Calculated properties

At the scalar-relativistic r2SCAN level, an isolated pair of neutral Kr and Tl atoms (lowest electronic state found, spin-unrestricted) shows a net number of unpaired spins (0.8 Å apart) of 1, a net number of unpaired spins (0.9 Å apart) of 1, a net number of unpaired spins (1 Å apart) of 1, a net number of unpaired spins (1.1 Å apart) of 1, a net number of unpaired spins (1.2 Å apart) of 1 and a net number of unpaired spins (1.3 Å apart) of 1. At the RPBE//rev-vdW-DF2 level, the reaction Al(EtCp)(CH3)* → Al(CH3)* + (EtCp)* on Al-terminated RuAl(100) (remark: only an estimate, as no saddle converged) shows an activation barrier from the adsorbed reactant of 0.82 eV. At the r2SCAN+rVV10 level, the reaction MoO2Cl2 → MoOCl2* + O* (dissociative adsorption) on unpassivated Ru(0001) surface (1.01 nm² surface cell) (remark: the saddle covers only a later part of the step; the saddle may be that of another motion) shows a zero-point correction to the activation barrier (from the adsorbed state) of -0.01 eV and a zero-point correction to the transition-state energy (relative to the separated reactants) of -0.01 eV. According to r2SCAN+rVV10, ZnO (wurtzite), Mg content 50% of all cation sites, Mg in alternate (0001) layers only (free of stress, Zn24Mg24O48 per cell, coherent 180° polarization switching through the hexagonal layered form) has a volume per cation site (at the transition state) of 22.71 Å³, a c/a ratio (at the transition state) of 1.362 and a theoretical band gap (at the transition state) of 2.26 eV.